DFT results

PET-OMat-S (machine-learned potential) predicts that intermetallic Ti2TaMoCo12 (Fmm2) has an average volume per atom of 11.7 Å³/atom.

r²SCAN predicts that a neutral Bi interstitial in Sr4Bi2O (P21/m) (28-atom cell) has a theoretical energy gap between occupied and unoccupied states of 0.159 eV.

GGA-PBEsol predicts that Sr2AgPdNi4Au4 (C2) has a mixing enthalpy with respect to P-6m2 Sr2AgPdAu8 and P-6m2 Sr2AgPdNi8 of -7.505 meV/atom.

GGA-PBEsol gives a neutral Cd-site vacancy (V_Cd) (next to 4 Te) in Cd4Zn3Se2Te5 (R3m) (42-atom simulation cell, with respect to the elemental phases) a formation energy E_f of 1.87 eV.

HSE predicts that Na substituting for Zr in AlB2-type ZrB2 (P6/mmm) (25% Na) has a DOS within ~0.4 eV of EF of 0.171 states/eV per atom.

HSE gives a PbSn2SSe2(110) slab (I4/mmm) (thickness t = 8.9 Å) an EA of 3.46 eV.

SOGGA11 gives cesium manganese arsenide (CsMnAs) (P4/nmm) a largest single-site spin moment (m_max) of 3.279 Bohr magnetons.

GGA-PBEsol predicts that intermetallic ScTi2Co3 (P4/mmm) has a bulk elastic modulus of 145 GPa.

r²SCAN gives La2C2O (C2/c) an average volume per atom of 19.1 Å³/atom.

HSE predicts that a SnGe4Se4Te(11-20) slab (R3m) (thickness t = 8.0 Å) has a surface energy of 0.19 J/m2.

PBEsol+DMFT predicts that Ca substituting for La in rhombohedral LaFeO3 (R-3c) (25% Ca) has a largest long-lived d-shell local moment in the paramagnetic state of 4.400 Bohr magnetons and a largest equal-time local magnetic moment of any d shell of 4.468 Bohr magnetons.

HSE gives a neutral Sb-on-Te antisite (Sb_Te) in USbTe (P4/nmm) (24-atom simulation cell, with respect to the elemental phases) (remark: doubtful: it includes the strain energy of another functional's geometry) a formation energy E_f of 1.25 eV.

PBEsol+D3 gives a (001)-oriented surface of aluminum selenide (Al5Se8) (F-43m) (thickness t = 5.2 Å) a DOS within ~0.2 eV of EF of 0.385 states/eV per atom.

DFT-LDA predicts that a H atom occupying an O lattice site (H_O) in pyrite-type SnO2 (sublattice concentration 1/16) (remark: doubtful: it includes the strain energy of another functional's geometry) has a substitution energy of 4.57 eV.

HISS gives V6AlFeN2 (Amm2) a DOS within ~0.4 eV of EF of 0.448 states/eV per atom and a mixing enthalpy with respect to Cmcm V3FeN and Cmcm V3AlN of 11.37 meV/atom.

GAM predicts that ordered AlAs0.5Sb0.5 (R-3m) has a DOS within ~0.4 eV of EF of 0.382 states/eV per atom.